First-principles data

## CoPtO2 [R-3m]
r2SCAN results
electron-phonon coupling strength: 0.07
Σλ_ν/λ for the three lowest phonon branches (ν = 1–3): 97 %
superconducting critical temperature T_c: 0.00 K
superconducting Tc from anisotropic theory: 0.00 K
renormalized Sommerfeld coefficient γ_0(1 + λ_ep): 0.83 mJ/(K² mol of formula units)
spin-summed Fermi-level DOS: 0.08 per eV per atom